Simulation summary

NbO (space group P-6m2) by PBEsol => lowest optical phonon at the zone centre (negative if imaginary) 295.5 cm⁻¹